DFT results

Q: What does DFT-r2SCAN give for Rh6AuZn5 (Immm)?
A: The σ_abs/V for a small spherical nanoparticle in water at λ = 400–700 nm is 18 μm²/μm³ and the σ_abs/V for a small spherical nanoparticle in water at λ = 700–1350 nm is 5.8 μm²/μm³.

Task: estimate the r2SCAN+rVV10 result for Cs3Br3F (C2/m).
Answer: E_f -1.93 eV atom⁻¹

Q: What does DFT-HSE06 give for the rubidium nickel plutonium oxide Rb3NiPu2O9 (P-3m1)?
A: The theoretical bandgap energy is 0.48 eV.

Q: What does DFT-r2SCAN give for ordered CuIn0.75Al0.25Se2 (P1)?
A: The rate of change of the band gap with pressure is 49.7 meV/GPa, the theoretical bandgap volume deformation potential α_V is -3.17 eV and the bulk modulus under hydrostatic loading is 63.7 GPa.

Task: estimate the DFT-r2SCAN result for La2VPt3Si4 (P-4m2).
Answer: N(E_F) including spin-orbit coupling 0.24 per eV per atom and cohesive energy including spin-orbit coupling 5.71 eV atom⁻¹

Task: estimate the DFT-r2SCAN result for Mg2AgZn intermetallic (Pmmm).
Answer: ρλ product along the least favorable axis 10.5 ×10⁻¹⁶ Ω m²

Q: What does DFT-r2SCAN give for AgAu3In intermetallic (P21/m)?
A: The g(E_F) is 0.28 per eV per atom.

Q: What does r2SCAN+rVV10 give for BaPdSb (P63/mmc)?
A: The ε″ (interband, 0.5 eV) is 2.3, the ε″ (interband, 0.75 eV) is 12, the ε″ (interband, 1 eV) is 21, the ε″ (interband, 1.25 eV) is 7.0, the ε″ (interband, 1.5 eV) is 5.3 and the ε″ (interband, 2 eV) is 9.5.

Task: estimate the r2SCAN+U result for Fe2ScTiO6 (R3).
Answer: E_above_hull 41 meV atom⁻¹ and mass density 4.66 g/cm³

Q: What does DFT-r2SCAN give for ordered Ba0.75Ca0.25 (P2/m)?
A: The net magnetic moment μ is 0.00 μ_B/atom.

Q: What does DFT-r2SCAN give for Ca3Pt3Ga8 (C2/m)?
A: The E_f is -0.75 eV atom⁻¹.

Task: estimate the DFT-r2SCAN result for MnCo5 intermetallic (Cmmm).
Answer: real part of the dielectric function at 633 nm -8.2 and imaginary part of the relative permittivity at 633 nm 23